{"compound": "VSe2 (vanadium selenide)", "system": "two-dimensional (2D) nanosheet", "method": "MS2", "electron affinity (EA) [eV]": 5.27}